According to r2SCAN meta-GGA, BaMgZnV₂O₈ in No. 45 has a bulk modulus K of 96 GPa.